With PBEsol ΔSCF on r²SCAN+rVV10 geometries, we obtain for a surface Ta atom (bonded to 10 Ta, and to 2 C and W of the adsorbate; level with the adsorbate-free surface's top heavy atom; one of 2 alike) beside the adsorbed product of the step W(CO)5* → W(CO)4* + CO* (earlier: W(CO)6 dissociates at its bond to CO) on adsorbate-free Ta (110) facet (coverage 0.81 per nm²) (remark: its lab check passed, but had no case like this; the product may have lower forms) a Ta 4f7/2 core-level binding energy relative to EF (calibrated against one experimental peak) of 21.97 eV and a XPS chemical shift of Ta 4f7/2 from the substrate component of 0.41 eV. With PBEsol ΔSCF on r²SCAN+rVV10 geometries, we obtain for a surface Ta atom (bonded to 6 O; 3.8 Å below the adsorbate-free surface's top heavy atom) beside intact adsorbed HfCl4 on amorphous Ta2O5 with 4.7 OH per nm² (coverage 0.79 per nm²) (remark: its lab check passed, but had no case like this; one small patch, and a learned potential made the glass; the surface is metastable, as it has a lower form; its calibration, in a metal, may not carry over; less sure for a transition metal in a compound) an EB(Ta 4f7/2) (adsorbate-free surface E_vac = 0, calibrated to one experimental line) of 30.37 eV. Calculations on a surface Ta atom (bonded to 4 N, and to O and C of the adsorbate; 0.5 Å below the adsorbate-free surface's top heavy atom; one of 2 alike) beside intact adsorbed CO2 on bare cubic TaN(100), distorted (coverage 0.65 per nm²) with PBEsol ΔSCF on r²SCAN+rVV10 geometries (remark: its lab check passed, but had no case like this; the thin slab distorts; the surface is metastable, as it has a lower form; the slab is probably too thin, so it may be 0.4 eV off; its calibration, in a metal, may not carry over; a bond of the surface opens) yield a Ta 4f7/2 core-level binding energy relative to EF (calibrated against one experimental peak) of 23.64 eV. With r²SCAN ΔSCF on r²SCAN+rVV10 geometries, we obtain for a Ta atom (bonded to 5 F, and to 2 O of the surface) of intact adsorbed TaF5 on amorphous HfO₂ with 6.7 OH groups/nm² (coverage 0.84 per nm²) (remark: its lab check passed, but had no case like this; one small patch, and a learned potential made the glass; its calibration, in a metal, may not carry over; less sure, as electrons probably drifted into a level that the hole pulls down; less sure for a transition metal in a compound) an EB(Ta 4f7/2) (adsorbate-free surface E_vac = 0, calibrated to one experimental line) of 32.68 eV.